Relaxed structures from a DFT study of the reaction Zr(NMe2)4 → Zr(NMe2)3* + NMe2* (dissociative adsorption) on bare α-Al2O3(0001)

They can include metastable forms, forms that only their symmetry keeps from distorting, and reference structures, such as a clean host or a free molecule. Many lattices were held, and may come from another functional. Learned potentials proposed many of the starting structures, and made any amorphous part.

A slab (56 Al, 8 C, 24 H, 4 N, 84 O and 1 Zr atoms), relaxed in r2SCAN+rVV10 with the first 35 atoms held:
177
Lattice="12.5758 0 0 -6.2879 10.891 0 0 0 27.5" pbc="T T F"
Al 0.001 0 6
Al 8.085 1.556 6
Al 3.594 3.112 6
Al -0.897 4.668 6
Al 7.187 6.224 6
Al 2.696 7.78 6
Al -1.796 9.335 6
O 11.002 0.59 6.137
O 1.299 1.069 6.137
O 3.871 1.453 6.137
O 6.511 2.146 6.137
O 9.383 2.625 6.137
O -0.621 3.009 6.137
O 2.019 3.702 6.137
O 4.892 4.181 6.137
O 7.464 4.565 6.137
O -2.472 5.258 6.137
O 0.401 5.737 6.137
O 2.972 6.121 6.137
O 5.612 6.814 6.137
O -4.091 7.293 6.137
O -1.519 7.677 6.137
O 1.121 8.369 6.137
O 3.994 8.848 6.137
O 6.565 9.233 6.137
O -3.37 9.925 6.137
O -0.498 10.404 6.137
O 2.074 10.789 6.137
Al 5.391 1.038 7.002
Al 0.899 2.594 7.002
Al 8.984 4.149 7.002
Al 4.492 5.705 7.002
Al 0.001 7.261 7.002
Al -4.491 8.817 7.002
Al 3.594 10.373 7.002
Al 2.695 0.521 7.281
Al 10.78 2.075 7.281
Al 6.289 3.632 7.282
Al 1.798 5.186 7.281
Al -2.696 6.741 7.281
Al 5.39 8.298 7.282
Al 0.901 9.854 7.282
O 4.277 0.06 8.287
O 6.788 0.557 8.279
O 9.596 0.929 8.277
O -0.211 1.621 8.277
O 2.301 2.111 8.283
O 5.1 2.488 8.281
O 7.869 3.173 8.281
O 10.38 3.674 8.276
O 0.611 4.047 8.279
O 3.382 4.733 8.272
O 5.89 5.23 8.272
O 8.699 5.604 8.282
O -1.114 6.292 8.277
O 1.403 6.788 8.28
O 4.206 7.153 8.272
O 6.975 7.84 8.281
O -3.087 8.341 8.286
O -0.289 8.715 8.287
O 2.477 9.4 8.282
O 4.997 9.896 8.281
O -4.773 10.268 8.279
Al 0.007 0.003 9.165
Al 8.086 1.55 9.166
Al 3.592 3.119 9.176
Al -0.903 4.671 9.162
Al 7.182 6.218 9.176
Al 2.704 7.779 9.175
Al -1.796 9.335 9.187
Al 5.387 1.04 9.569
Al 0.908 2.598 9.6
Al 8.975 4.155 9.6
Al 4.493 5.705 9.57
Al 0.005 7.264 9.569
Al -4.49 8.812 9.569
Al 3.594 10.363 9.601
O 2.216 3.598 10.441
O 7.456 4.788 10.444
O 3.807 8.731 10.444
O 8.384 0.127 10.485
O 11.185 0.496 10.46
O 1.088 0.976 10.489
O 3.886 1.654 10.486
O 6.678 2.024 10.471
O 9.211 2.514 10.456
O -0.63 3.212 10.454
O 4.71 4.097 10.48
O -2.286 5.125 10.484
O 0.212 5.652 10.464
O 2.99 6.322 10.479
O 5.777 6.697 10.48
O 8.305 7.206 10.486
O -1.495 7.878 10.496
O 1.288 8.257 10.484
O 6.587 9.438 10.47
O -3.209 9.805 10.496
O -0.682 10.326 10.497
Al 10.778 2.076 11.363
Al 2.672 0.539 11.491
Al 6.305 3.636 11.466
Al 1.796 5.172 11.458
Al -2.697 6.712 11.492
Al 5.379 8.307 11.465
Al 0.93 9.867 11.491
Al 12.555 0.01 11.741
Al 8.105 1.57 11.743
Al -0.895 4.646 11.734
Al 3.573 3.111 11.756
Al 7.2 6.205 11.757
Al 2.704 7.799 11.754
Al -1.795 9.336 11.772
O 7.717 3.103 12.544
O 0.627 4.22 12.534
O 6.987 0.469 12.634
Al 5.391 1.04 12.627
O 2.434 2.014 12.596
O 5.112 2.704 12.61
O 3.184 4.633 12.624
O 6.073 5.111 12.627
O 8.719 5.772 12.6
O -1.289 6.162 12.63
O 1.581 6.67 12.609
Al 0.001 7.261 12.638
O 4.215 7.373 12.627
O 6.782 7.74 12.609
O -2.909 8.214 12.627
Al -4.491 8.812 12.63
O -0.265 8.932 12.627
O 2.326 9.333 12.594
O 5.145 9.794 12.551
O -4.794 10.481 12.629
O -2.21 10.863 12.626
O 9.638 1.177 12.694
O -0.453 1.53 12.71
O -1.991 3.51 12.688
Al 4.491 5.706 12.663
Al 0.91 2.623 13.087
Al 8.97 4.148 13.08
Al 3.615 10.348 13.087
Zr 10.779 2.059 14.59
H 1.264 0.673 14.674
H 0.691 4.706 14.816
N 0.444 2.619 14.915
N 9.17 3.744 14.913
N 3.81 10.742 14.931
H 7.993 0.165 15.042
H 7.339 2.698 15.144
H 7.176 4.447 15.137
H -1.736 5.044 15.064
H 5.805 10.087 15.153
H 2.206 9.384 15.251
C 1.189 1.445 15.449
C 7.812 3.621 15.486
H -3.27 5.789 15.481
C 2.475 10.421 15.494
C 0.78 3.909 15.56
C -2.692 4.859 15.566
H 4.599 8.877 15.569
C 4.832 9.949 15.63
H 2.217 1.74 15.694
H 1.821 3.898 15.903
H 0.733 0.996 16.333
H 0.14 4.153 16.41
H 8.811 1.726 16.629
H 7.832 3.644 16.578
H -2.502 4.643 16.624
H 2.456 10.531 16.58
N 10.9 2.115 16.698
H 4.9 10.243 16.685
C 9.617 1.889 17.342
H 0.279 2.486 17.465
C -0.739 2.309 17.788
H 9.653 1.011 18.008
H 9.331 2.748 17.97
H -1.041 3.167 18.414
H -0.728 1.429 18.454

A slab (56 Al, 8 C, 24 H, 4 N, 84 O and 1 Zr atoms), relaxed in r2SCAN+rVV10 with the first 35 atoms held:
177
Lattice="12.5758 0 0 -6.2879 10.891 0 0 0 27.5" pbc="T T F"
Al 0.001 0 6
Al 8.085 1.556 6
Al 3.594 3.112 6
Al -0.897 4.668 6
Al 7.187 6.224 6
Al 2.696 7.78 6
Al -1.796 9.335 6
O 11.002 0.59 6.137
O 1.299 1.069 6.137
O 3.871 1.453 6.137
O 6.511 2.146 6.137
O 9.383 2.625 6.137
O -0.621 3.009 6.137
O 2.019 3.702 6.137
O 4.892 4.181 6.137
O 7.464 4.565 6.137
O -2.472 5.258 6.137
O 0.401 5.737 6.137
O 2.972 6.121 6.137
O 5.612 6.814 6.137
O -4.091 7.293 6.137
O -1.519 7.677 6.137
O 1.121 8.369 6.137
O 3.994 8.848 6.137
O 6.565 9.233 6.137
O -3.37 9.925 6.137
O -0.498 10.404 6.137
O 2.074 10.789 6.137
Al 5.391 1.038 7.002
Al 0.899 2.594 7.002
Al 8.984 4.149 7.002
Al 4.492 5.705 7.002
Al 0.001 7.261 7.002
Al -4.491 8.817 7.002
Al 3.594 10.373 7.002
Al 2.696 0.521 7.281
Al 10.78 2.075 7.281
Al 6.289 3.632 7.282
Al 1.798 5.186 7.282
Al -2.695 6.741 7.282
Al 5.39 8.298 7.281
Al 0.901 9.854 7.282
O 4.277 0.06 8.287
O 6.788 0.557 8.279
O 9.595 0.929 8.277
O -0.21 1.622 8.276
O 2.301 2.112 8.282
O 5.1 2.488 8.281
O 7.869 3.173 8.281
O 10.38 3.674 8.276
O 0.611 4.048 8.281
O 3.382 4.732 8.272
O 5.89 5.23 8.272
O 8.7 5.604 8.282
O -1.114 6.291 8.278
O 1.402 6.787 8.281
O 4.206 7.153 8.272
O 6.975 7.84 8.28
O -3.086 8.341 8.287
O -0.289 8.714 8.287
O 2.476 9.4 8.283
O 4.997 9.896 8.28
O -4.772 10.268 8.278
Al 0.007 0.004 9.163
Al 8.085 1.55 9.165
Al 3.592 3.119 9.177
Al -0.903 4.67 9.165
Al 7.182 6.217 9.175
Al 2.704 7.778 9.176
Al -1.795 9.336 9.188
Al 5.387 1.04 9.569
Al 0.908 2.598 9.6
Al 8.976 4.155 9.601
Al 4.492 5.705 9.571
Al 0.005 7.263 9.568
Al -4.489 8.812 9.568
Al 3.594 10.363 9.6
O 2.216 3.597 10.445
O 7.455 4.786 10.444
O 3.805 8.73 10.442
O 8.387 0.128 10.489
O 11.183 0.497 10.455
O 1.091 0.975 10.485
O 3.886 1.653 10.486
O 6.678 2.025 10.47
O 9.21 2.515 10.461
O -0.63 3.215 10.455
O 4.709 4.096 10.479
O -2.284 5.125 10.484
O 0.213 5.654 10.471
O 2.99 6.322 10.479
O 5.777 6.698 10.479
O 8.304 7.205 10.483
O -1.493 7.876 10.498
O 1.286 8.256 10.487
O 6.587 9.439 10.466
O -3.209 9.804 10.497
O -0.682 10.325 10.495
Al 10.783 2.076 11.364
Al 2.671 0.538 11.493
Al 6.302 3.637 11.465
Al 1.795 5.171 11.466
Al -2.698 6.71 11.489
Al 5.379 8.308 11.46
Al 0.928 9.867 11.49
Al 12.557 0.01 11.737
Al 8.104 1.571 11.741
Al -0.895 4.644 11.742
Al 3.572 3.112 11.757
Al 7.199 6.208 11.754
Al 2.706 7.8 11.757
Al -1.795 9.335 11.772
O 0.627 4.213 12.543
O 5.139 9.796 12.538
O 6.983 0.469 12.629
Al 5.387 1.042 12.633
O 2.439 2.013 12.602
O 5.11 2.706 12.61
O 7.706 3.096 12.553
O 3.188 4.635 12.627
O 6.075 5.113 12.627
O 8.717 5.767 12.591
O -1.29 6.164 12.631
O 1.584 6.67 12.61
Al 0.003 7.261 12.619
O 4.218 7.376 12.627
O 6.784 7.745 12.608
O -2.91 8.212 12.626
Al -4.489 8.818 12.634
O -0.265 8.932 12.625
O 2.325 9.336 12.597
O -4.796 10.485 12.631
O -2.21 10.861 12.627
O 9.637 1.187 12.709
O -0.454 1.529 12.688
O -2.002 3.515 12.693
Al 4.493 5.708 12.67
Al 0.906 2.607 13.081
Al 8.951 4.144 13.086
Al 3.614 10.352 13.089
Zr 10.769 2.091 14.592
H 8.036 0.158 14.673
H 5.534 9.521 14.836
N 0.458 2.637 14.914
N 9.206 3.792 14.93
N 3.84 10.764 14.918
H -2.026 5.445 14.996
H 0.731 0.541 15.081
H 2.074 4.002 15.13
H 0.484 4.748 15.134
H 7.637 2.407 15.203
H 8.859 5.87 15.214
C 2.448 10.714 15.446
H 2.153 1.488 15.487
C 1.04 3.874 15.48
C 9.616 5.116 15.464
C 1.058 1.462 15.576
H 7.206 4.068 15.584
C 4.78 9.823 15.568
C 8.014 3.327 15.653
H 2.179 9.677 15.68
H 4.247 8.915 15.878
H 8.578 0.434 16.337
H 5.286 10.242 16.439
H -2.845 5.095 16.549
H 0.778 1.416 16.634
H 1.05 3.851 16.573
H -1.099 3.965 16.618
N 10.754 1.968 16.699
H 8.245 3.145 16.71
C -1.369 3.193 17.335
H 10.082 0.1 17.477
C 10.439 1.071 17.794
H -0.485 3.009 17.968
H 10.43 3.613 17.996
H 11.327 0.905 18.43
H 9.668 1.511 18.45

A slab (56 Al, 8 C, 24 H, 4 N, 84 O and 1 Zr atoms), relaxed in r2SCAN+rVV10 with the first 35 atoms held:
177
Lattice="12.5758 0 0 -6.2879 10.891 0 0 0 27.5" pbc="T T F"
Al 0.001 0 6
Al 8.085 1.556 6
Al 3.594 3.112 6
Al -0.897 4.668 6
Al 7.187 6.224 6
Al 2.696 7.78 6
Al -1.796 9.335 6
O 11.002 0.59 6.137
O 1.299 1.069 6.137
O 3.871 1.453 6.137
O 6.511 2.146 6.137
O 9.383 2.625 6.137
O -0.621 3.009 6.137
O 2.019 3.702 6.137
O 4.892 4.181 6.137
O 7.464 4.565 6.137
O -2.472 5.258 6.137
O 0.401 5.737 6.137
O 2.972 6.121 6.137
O 5.612 6.814 6.137
O -4.091 7.293 6.137
O -1.519 7.677 6.137
O 1.121 8.369 6.137
O 3.994 8.848 6.137
O 6.565 9.233 6.137
O -3.37 9.925 6.137
O -0.498 10.404 6.137
O 2.074 10.789 6.137
Al 5.391 1.038 7.002
Al 0.899 2.594 7.002
Al 8.984 4.149 7.002
Al 4.492 5.705 7.002
Al 0.001 7.261 7.002
Al -4.491 8.817 7.002
Al 3.594 10.373 7.002
Al 2.695 0.521 7.281
Al 10.78 2.075 7.281
Al 6.289 3.632 7.282
Al 1.798 5.186 7.282
Al -2.695 6.741 7.281
Al 5.39 8.298 7.281
Al 0.901 9.854 7.282
O 4.277 0.06 8.286
O 6.788 0.557 8.279
O 9.595 0.929 8.277
O -0.211 1.621 8.276
O 2.301 2.112 8.282
O 5.1 2.488 8.281
O 7.869 3.173 8.281
O 10.38 3.674 8.277
O 0.611 4.047 8.281
O 3.382 4.732 8.272
O 5.89 5.23 8.272
O 8.7 5.604 8.282
O -1.114 6.291 8.278
O 1.402 6.787 8.281
O 4.205 7.153 8.272
O 6.974 7.84 8.28
O -3.087 8.341 8.286
O -0.288 8.714 8.287
O 2.476 9.4 8.283
O 4.997 9.896 8.28
O -4.772 10.268 8.278
Al 0.006 0.003 9.163
Al 8.085 1.55 9.164
Al 3.591 3.119 9.177
Al -0.903 4.671 9.165
Al 7.182 6.218 9.175
Al 2.703 7.778 9.176
Al -1.795 9.335 9.187
Al 5.387 1.039 9.569
Al 0.908 2.598 9.6
Al 8.976 4.155 9.6
Al 4.491 5.705 9.57
Al 0.005 7.263 9.57
Al -4.49 8.813 9.569
Al 3.594 10.363 9.6
O 2.216 3.597 10.445
O 7.455 4.786 10.443
O 3.805 8.73 10.442
O 8.387 0.127 10.489
O 11.182 0.497 10.455
O 1.091 0.975 10.485
O 3.886 1.654 10.486
O 6.678 2.025 10.469
O 9.21 2.515 10.46
O -0.63 3.214 10.455
O 4.709 4.096 10.48
O -2.285 5.125 10.485
O 0.212 5.652 10.469
O 2.99 6.321 10.48
O 5.777 6.698 10.479
O 8.304 7.205 10.482
O -1.495 7.877 10.496
O 1.288 8.257 10.485
O 6.586 9.439 10.466
O -3.209 9.804 10.496
O -0.682 10.324 10.495
Al 10.782 2.076 11.362
Al 2.671 0.538 11.493
Al 6.302 3.637 11.464
Al 1.794 5.17 11.465
Al -2.698 6.711 11.488
Al 5.378 8.308 11.459
Al 0.929 9.865 11.488
Al 12.556 0.01 11.736
Al 8.103 1.571 11.74
Al -0.895 4.645 11.742
Al 3.571 3.11 11.757
Al 7.198 6.208 11.753
Al 2.705 7.799 11.756
Al -1.795 9.335 11.77
O 0.626 4.214 12.545
O 5.138 9.796 12.538
O 6.984 0.469 12.629
Al 5.388 1.041 12.636
O 2.437 2.012 12.603
O 5.11 2.705 12.61
O 7.706 3.096 12.551
O 3.187 4.634 12.626
O 6.075 5.112 12.625
O 8.717 5.77 12.59
O -1.289 6.164 12.633
O 1.583 6.669 12.609
Al 0.003 7.261 12.64
O 4.218 7.374 12.624
O 6.783 7.745 12.609
O -2.91 8.213 12.626
Al -4.49 8.818 12.641
O -0.265 8.931 12.625
O 2.325 9.334 12.597
O -4.797 10.484 12.631
O -2.209 10.861 12.626
O 9.637 1.187 12.71
O -0.455 1.528 12.689
O -2.003 3.515 12.692
Al 4.493 5.707 12.665
Al 0.904 2.607 13.083
Al 8.95 4.147 13.082
Al 3.613 10.351 13.088
Zr 10.762 2.091 14.59
H 8.029 0.146 14.668
H 5.538 9.531 14.846
N 0.45 2.638 14.915
N 9.195 3.791 14.926
N 3.834 10.763 14.918
H -2.057 5.458 15.018
H 0.721 0.541 15.075
H 2.065 3.999 15.148
H 0.476 4.748 15.137
H 7.629 2.395 15.16
H 8.821 5.862 15.227
C 2.442 10.708 15.445
H 2.14 1.485 15.498
C 1.028 3.873 15.489
C 9.586 5.114 15.476
C 1.044 1.46 15.576
C 7.996 3.312 15.627
H 7.184 4.049 15.554
C 4.774 9.825 15.571
H 2.177 9.671 15.683
H 4.244 8.911 15.868
H 8.568 0.434 16.331
H 5.267 10.241 16.451
H 0.755 1.408 16.631
H 1.027 3.848 16.581
H -1.124 3.973 16.617
H -2.882 5.085 16.561
N 10.741 1.971 16.698
H 8.212 3.118 16.685
C -1.39 3.198 17.334
H 10.068 0.104 17.476
C 10.436 1.071 17.792
H -0.504 3.019 17.967
H 10.406 3.612 17.994
H 11.331 0.896 18.415
H 9.678 1.514 18.46

A slab (56 Al, 8 C, 24 H, 4 N, 84 O and 1 Zr atoms), relaxed in r2SCAN+rVV10 with the first 35 atoms held:
177
Lattice="12.5758 0 0 -6.2879 10.891 0 0 0 27.5" pbc="T T F"
Al 0.001 0 6
Al 8.085 1.556 6
Al 3.594 3.112 6
Al -0.897 4.668 6
Al 7.187 6.224 6
Al 2.696 7.78 6
Al -1.796 9.335 6
O 11.002 0.59 6.137
O 1.299 1.069 6.137
O 3.871 1.453 6.137
O 6.511 2.146 6.137
O 9.383 2.625 6.137
O -0.621 3.009 6.137
O 2.019 3.702 6.137
O 4.892 4.181 6.137
O 7.464 4.565 6.137
O -2.472 5.258 6.137
O 0.401 5.737 6.137
O 2.972 6.121 6.137
O 5.612 6.814 6.137
O -4.091 7.293 6.137
O -1.519 7.677 6.137
O 1.121 8.369 6.137
O 3.994 8.848 6.137
O 6.565 9.233 6.137
O -3.37 9.925 6.137
O -0.498 10.404 6.137
O 2.074 10.788 6.137
Al 5.39 1.038 7.002
Al 0.899 2.594 7.002
Al 8.984 4.149 7.002
Al 4.492 5.705 7.002
Al 0.001 7.261 7.002
Al -4.49 8.817 7.002
Al 3.594 10.373 7.002
Al 2.695 0.521 7.282
Al 10.78 2.074 7.282
Al 6.289 3.632 7.282
Al 1.798 5.186 7.282
Al -2.695 6.741 7.282
Al 5.39 8.298 7.282
Al 0.901 9.854 7.281
O 4.277 0.06 8.288
O 6.788 0.557 8.279
O 9.596 0.929 8.277
O -0.21 1.621 8.277
O 2.301 2.111 8.283
O 5.1 2.488 8.281
O 7.869 3.172 8.281
O 10.381 3.674 8.276
O 0.611 4.047 8.28
O 3.382 4.733 8.272
O 5.89 5.23 8.272
O 8.7 5.604 8.282
O -1.114 6.291 8.278
O 1.402 6.787 8.28
O 4.206 7.153 8.272
O 6.975 7.841 8.282
O -3.087 8.341 8.287
O -0.289 8.715 8.287
O 2.477 9.4 8.282
O 4.998 9.896 8.282
O -4.772 10.268 8.279
Al 0.007 0.003 9.165
Al 8.086 1.55 9.165
Al 3.591 3.12 9.177
Al -0.902 4.671 9.163
Al 7.182 6.218 9.177
Al 2.704 7.779 9.175
Al -1.795 9.335 9.188
Al 5.386 1.04 9.568
Al 0.908 2.598 9.601
Al 8.975 4.155 9.6
Al 4.493 5.705 9.57
Al 0.005 7.264 9.569
Al -4.489 8.813 9.569
Al 3.594 10.363 9.601
O 2.216 3.598 10.443
O 7.456 4.788 10.444
O 3.807 8.731 10.444
O 8.384 0.126 10.485
O 11.185 0.496 10.461
O 1.088 0.976 10.49
O 3.886 1.653 10.488
O 6.676 2.023 10.471
O 9.211 2.514 10.455
O -0.63 3.212 10.455
O 4.71 4.097 10.48
O -2.286 5.124 10.485
O 0.212 5.652 10.465
O 2.99 6.322 10.479
O 5.777 6.698 10.48
O 8.305 7.207 10.487
O -1.494 7.878 10.497
O 1.287 8.257 10.484
O 6.588 9.438 10.47
O -3.209 9.805 10.497
O -0.682 10.327 10.498
Al 10.779 2.076 11.363
Al 2.671 0.539 11.494
Al 6.305 3.637 11.464
Al 1.795 5.172 11.46
Al -2.697 6.712 11.492
Al 5.379 8.307 11.465
Al 0.93 9.867 11.492
Al 12.556 0.01 11.742
Al 8.105 1.569 11.742
Al -0.895 4.646 11.737
Al 3.572 3.111 11.759
Al 7.2 6.205 11.758
Al 2.704 7.798 11.754
Al -1.796 9.337 11.774
O 7.718 3.104 12.538
O 0.627 4.219 12.537
O 5.145 9.793 12.549
O 6.987 0.469 12.634
Al 5.391 1.04 12.619
O 2.433 2.015 12.599
O 5.113 2.705 12.61
O 3.184 4.634 12.626
O 6.073 5.111 12.627
O 8.719 5.773 12.601
O -1.29 6.162 12.63
O 1.581 6.67 12.609
Al 0 7.262 12.635
O 4.215 7.373 12.627
O 6.781 7.74 12.609
O -2.909 8.214 12.627
Al -4.491 8.812 12.628
O -0.265 8.932 12.627
O 2.325 9.332 12.593
O -4.794 10.481 12.631
O -2.211 10.864 12.627
O 9.637 1.176 12.694
O -0.454 1.529 12.712
O -1.992 3.51 12.689
Al 4.491 5.706 12.663
Al 0.908 2.623 13.093
Al 8.969 4.148 13.079
Al 3.615 10.346 13.085
Zr 10.772 2.055 14.589
H 1.284 0.683 14.687
H 0.661 4.709 14.827
N 0.435 2.62 14.92
N 9.153 3.733 14.909
N 3.816 10.734 14.928
H 7.998 0.143 15.053
H 7.331 2.66 15.1
H 7.143 4.406 15.09
H -1.776 5.056 15.098
H 5.815 10.09 15.133
H 2.224 9.365 15.254
C 1.184 1.452 15.463
C 7.783 3.59 15.452
H -3.327 5.771 15.508
C 2.486 10.403 15.498
C 0.752 3.912 15.57
C -2.735 4.849 15.587
H 4.62 8.872 15.554
C 4.847 9.946 15.616
H 2.202 1.759 15.731
H 1.791 3.911 15.922
H 0.716 0.993 16.335
H 0.103 4.145 16.415
H 7.78 3.612 16.545
H 8.794 1.718 16.614
H -2.552 4.622 16.643
H 2.474 10.51 16.584
N 10.882 2.109 16.696
H 4.92 10.237 16.672
C 9.595 1.885 17.331
H 0.256 2.481 17.475
C -0.761 2.292 17.792
H 9.626 1.011 18.002
H 9.303 2.747 17.954
H -0.746 1.403 18.445
H -1.071 3.138 18.429

A slab (56 Al, 8 C, 24 H, 4 N, 84 O and 1 Zr atoms), relaxed in r2SCAN+rVV10 with the first 35 atoms held:
177
Lattice="12.5758 0 0 -6.2879 10.891 0 0 0 27.5" pbc="T T F"
Al 0.001 0 6
Al 8.085 1.556 6
Al 3.594 3.112 6
Al -0.897 4.668 6
Al 7.187 6.224 6
Al 2.696 7.78 6
Al -1.796 9.335 6
O 11.002 0.59 6.137
O 1.299 1.069 6.137
O 3.871 1.453 6.137
O 6.511 2.146 6.137
O 9.383 2.625 6.137
O -0.621 3.009 6.137
O 2.019 3.702 6.137
O 4.892 4.181 6.137
O 7.464 4.565 6.137
O -2.472 5.258 6.137
O 0.401 5.737 6.137
O 2.972 6.121 6.137
O 5.612 6.814 6.137
O -4.091 7.293 6.137
O -1.519 7.677 6.137
O 1.121 8.369 6.137
O 3.994 8.848 6.137
O 6.565 9.233 6.137
O -3.37 9.925 6.137
O -0.498 10.404 6.137
O 2.074 10.789 6.137
Al 5.391 1.038 7.002
Al 0.899 2.594 7.002
Al 8.984 4.149 7.002
Al 4.492 5.705 7.002
Al 0.001 7.261 7.002
Al -4.491 8.817 7.002
Al 3.594 10.373 7.002
Al 2.695 0.521 7.281
Al 10.78 2.075 7.281
Al 6.289 3.632 7.281
Al 1.798 5.186 7.282
Al -2.695 6.741 7.282
Al 5.39 8.298 7.281
Al 0.901 9.854 7.281
O 4.277 0.06 8.286
O 6.788 0.557 8.277
O 9.595 0.929 8.275
O -0.211 1.622 8.277
O 2.301 2.112 8.282
O 5.1 2.488 8.28
O 7.869 3.173 8.279
O 10.381 3.675 8.277
O 0.611 4.047 8.281
O 3.382 4.733 8.272
O 5.889 5.23 8.272
O 8.7 5.604 8.283
O -1.114 6.291 8.279
O 1.402 6.787 8.281
O 4.205 7.153 8.272
O 6.975 7.84 8.28
O -3.087 8.341 8.286
O -0.289 8.714 8.286
O 2.477 9.399 8.282
O 4.998 9.895 8.281
O -4.773 10.267 8.278
Al 0.007 0.004 9.165
Al 8.086 1.55 9.161
Al 3.591 3.119 9.175
Al -0.902 4.671 9.164
Al 7.182 6.218 9.176
Al 2.703 7.779 9.176
Al -1.795 9.335 9.187
Al 5.386 1.04 9.568
Al 0.908 2.598 9.601
Al 8.976 4.155 9.599
Al 4.491 5.706 9.57
Al 0.005 7.263 9.569
Al -4.491 8.813 9.568
Al 3.594 10.363 9.599
O 2.215 3.599 10.444
O 7.456 4.788 10.441
O 3.805 8.731 10.444
O 8.384 0.126 10.483
O 11.185 0.496 10.455
O 1.09 0.974 10.485
O 3.885 1.655 10.484
O 6.678 2.026 10.465
O 9.213 2.516 10.453
O -0.629 3.215 10.461
O 4.709 4.097 10.479
O -2.285 5.122 10.488
O 0.212 5.652 10.47
O 2.99 6.322 10.48
O 5.776 6.698 10.48
O 8.304 7.206 10.485
O -1.495 7.877 10.495
O 1.286 8.256 10.486
O 6.587 9.438 10.471
O -3.21 9.805 10.497
O -0.684 10.326 10.496
Al 10.781 2.073 11.362
Al 2.67 0.54 11.492
Al 6.303 3.637 11.458
Al 1.796 5.173 11.466
Al -2.698 6.712 11.489
Al 5.378 8.309 11.466
Al 0.927 9.867 11.491
Al 12.556 0.011 11.742
Al 8.104 1.57 11.733
Al -0.894 4.645 11.741
Al 3.574 3.111 11.755
Al 7.199 6.207 11.756
Al 2.705 7.8 11.756
Al -1.796 9.336 11.772
O 7.712 3.1 12.536
O 5.135 9.799 12.545
O 6.988 0.47 12.628
Al 5.391 1.038 12.635
O 2.433 2.017 12.593
O 5.113 2.703 12.609
O 0.625 4.227 12.555
O 3.187 4.632 12.627
O 6.076 5.109 12.624
O 8.719 5.769 12.595
O -1.288 6.167 12.628
O 1.585 6.671 12.61
Al 0.005 7.263 12.631
O 4.217 7.372 12.627
O 6.782 7.743 12.609
O -2.911 8.213 12.624
Al -4.491 8.816 12.626
O -0.267 8.933 12.627
O 2.321 9.332 12.599
O -4.795 10.484 12.632
O -2.211 10.864 12.627
O 9.636 1.187 12.683
O -0.447 1.535 12.692
O -1.995 3.51 12.708
Al 4.494 5.705 12.663
Al 0.91 2.625 13.088
Al 8.954 4.145 13.085
Al 3.602 10.362 13.076
Zr 10.791 2.08 14.589
H -2.069 5.398 14.669
H 7.248 2.949 14.817
N 0.471 2.576 14.932
N 9.192 3.748 14.915
N 3.836 10.743 14.908
H 1.2 0.573 14.998
H 8.19 0.713 15.032
H 2.434 1.805 15.209
H 0.1 4.636 15.198
H 4.152 8.658 15.167
H 5.621 9.624 15.151
C -2.719 4.971 15.442
H 1.954 9.896 15.428
C 1.399 1.544 15.464
C 4.586 9.613 15.498
C 2.505 10.84 15.537
C 7.898 3.421 15.559
H 1.733 4.136 15.622
C 0.677 3.834 15.662
H 9.103 5.736 15.668
H 7.401 4.342 15.889
H -2.117 4.798 16.336
H 7.992 2.753 16.416
H 1.326 1.457 16.549
H 8.874 0.206 16.599
H 12.052 0.53 16.634
H 4.56 9.636 16.59
N 10.684 2.155 16.697
H 0.375 3.731 16.712
C 11.519 1.159 17.344
H 9.388 3.667 17.459
C 10.044 2.871 17.784
H 10.918 0.492 17.985
H -0.306 1.63 18.001
H 9.446 2.183 18.407
H -1.777 3.316 18.455
